Computed values

compound  symmetry  theory  remark  formation energy [eV/atom]
Ir$_5$NiTi$_4$  No. 123  PBE  -  -0.70
Be$_2$PtRu  No. 123  PBEsol  -  -0.49
AlGaLu$_2$O$_6$  No. 12  MACE-MPA-0 (machine-learned potential)  -  -3.09
GeSi$_3$Ti$_4$  No. 10  PBE  -  -0.51
Ni$_5$Si$_3$  No. 65  MACE-MPA-0 (machine-learned potential)  -  -0.49
BaHfO$_6$SrZr  No. 216  WC  doubtful: it includes the strain energy of another functional's geometry  -3.38
Pb$_2$S$_4$SeZn$_3$  No. 160  LDA  doubtful: it includes the strain energy of another functional's geometry  -0.60
Sn2S3Se  P3m1  SevenNet-l3i5+D3(BJ) (machine-learned potential)  -  -0.49